{"compound": "Zn impurity in Cu at T = 500 K", "method": "r2SCAN", "Gibbs free energy of grain boundary segregation [eV]": -0.127, "strongest segregation energy [eV]": -0.183, "volume increase per atom of solute in solid solution [Å³]": 1.91}
{"compound": "Ge impurity in Ag at T = 400 K", "method": "r2SCAN", "Gibbs free energy of grain boundary segregation [eV]": -0.255, "strongest segregation energy [eV]": -0.431, "volume increase per atom of solute in solid solution [Å³]": 0.09}
{"compound": "Cd impurity in Ag at T = 450 K", "method": "r2SCAN", "Gibbs free energy of grain boundary segregation [eV]": -0.088, "strongest segregation energy [eV]": -0.148, "volume increase per atom of solute in solid solution [Å³]": 2.56}
{"compound": "Ni impurity in Cu at T = 400 K", "method": "r2SCAN", "Gibbs free energy of grain boundary segregation [eV]": -0.026, "strongest segregation energy [eV]": -0.027, "volume increase per atom of solute in solid solution [Å³]": -1.34}